DFT results

P4Se5 (P21) was studied in r²SCAN, static, by perturbation theory, where its max. static d_eff (all polarizations parallel) equals 38.75 pm/V and its static Kurtz–Perry effective NLO coefficient d_KP equals 22.72 pm/V.
Within r²SCAN, static, by perturbation theory, orthorhombic Ba5 In4 S7 Te4 (Imm2) is found to have a max. static d_eff (all polarizations parallel) of 10.42 pm/V and a static Kurtz–Perry effective NLO coefficient d_KP of 5.95 pm/V.
Within r²SCAN, static, by perturbation theory, tetragonal As1 I7 (P-421m) is found to have a max. static d_eff (all polarizations parallel) of 143.36 pm/V and a static Kurtz–Perry effective NLO coefficient d_KP of 104.93 pm/V.
Within r²SCAN, static, by perturbation theory, orthorhombic Bi4 O4 Se3 (Amm2) is found to have a max. static d_eff (all polarizations parallel) of 27.83 pm/V and a static Kurtz–Perry effective NLO coefficient d_KP of 15.64 pm/V.
hexagonal erbium trichloride (P63/mmc) was studied in the static χ⁽²⁾, static, by perturbation theory, where its max. static d_eff (all polarizations parallel) equals 0.00 pm/V and its static Kurtz–Perry effective NLO coefficient d_KP equals 0.00 pm/V.
NdP3O9 (C2221) was studied in r²SCAN, static, by perturbation theory, where its max. static d_eff (all polarizations parallel) equals 0.44 pm/V and its static Kurtz–Perry effective NLO coefficient d_KP equals 0.324 pm/V.
Within r²SCAN, static, by perturbation theory, trigonal cesium mercury bromide (CsHgBr3) (P3121) is found to have a max. static d_eff (all polarizations parallel) of 0.04 pm/V and a static Kurtz–Perry effective NLO coefficient d_KP of 0.03 pm/V.
triclinic (C4H4N2)(C2I2) (P-1) was studied in the static χ⁽²⁾, static, by perturbation theory, where its max. static d_eff (all polarizations parallel) equals 0.00 pm/V and its static Kurtz–Perry effective NLO coefficient d_KP equals 0.00 pm/V.
cubic tetrafluorogermane (I-43m) was studied in r²SCAN, static, by perturbation theory, where its max. static d_eff (all polarizations parallel) equals 0.02 pm/V and its static Kurtz–Perry effective NLO coefficient d_KP equals 0.0135 pm/V.
trigonal O6 Si1 Sr1 Te1 (P312) was studied in r²SCAN, static, by perturbation theory, where its max. static d_eff (all polarizations parallel) equals 2.95 pm/V and its static Kurtz–Perry effective NLO coefficient d_KP equals 2.036 pm/V.
Within r²SCAN, static, by perturbation theory, Sm3TaO7 (C2221) is found to have a max. static d_eff (all polarizations parallel) of 0.18 pm/V and a static Kurtz–Perry effective NLO coefficient d_KP of 0.13 pm/V.
Within r²SCAN, static, by perturbation theory, tetragonal Br2 Ca1 I1 Rb1 (P4mm) is found to have a max. static d_eff (all polarizations parallel) of 0.91 pm/V and a static Kurtz–Perry effective NLO coefficient d_KP of 0.49 pm/V.